Simulation summary

Calculations on BiTh3Te2 (P4/mmm) with r²SCAN+rVV10 yield a cell volume per atom of 29 Å³/atom.